an isolated Al$_{2}$O$_{3}$(001) slab of 8 cation layers built from the θ phase (C2/m) (Miller indices referred to a 11.8 × 2.9 × 5.6 Å cell, clean surface) was studied in r²SCAN+rVV10 (remark: not checked against measurements), where its surface stress f along the 2.90 Å cell axis (f > 0 for tension) equals -1.38 N/m, its surface stress σ$_{s}$ perpendicular to the 2.90 Å cell vector (negative if compressive) equals 3.32 N/m and its absolute in-plane shear surface stress parallel to the 2.90 Å cell edge equals 0.00 N/m.